Calculated properties

KAlO₂ (potassium metaaluminate) (P3̄m1); HSE06+BSE; ground-state direct-exciton binding energy: 0.705 eV; lowest bright exciton energy: 5.805 eV; BSE refractive index at 589 nm: 1.783; vs experiment: KAlO2 (cubic, Fd-3m): refractive index = 1.603 (single crystal, at 589 nm)
NaRbSeO₄ (I4̄); HSE06+BSE; ground-state direct-exciton binding energy: 2.901 eV; lowest bright exciton energy: 4.480 eV; BSE refractive index at 589 nm: 1.540